Calculated properties

crystal	space group	system	method	theoretical energy gap [eV]	experimental value
AuS2Cl	C2221	-	HSE06+D3	1.74	-
Nb$_{3}$Sb	Pm$\bar{3}$n, #223	(110) biaxial strain, ε$_{∥}$ = +2.4%, ε$_{⊥}$ = 0	HSE06	0.00	unstrained Nb3Sb (A15, Pm-3n): band gap 0 eV (a metal, no gap)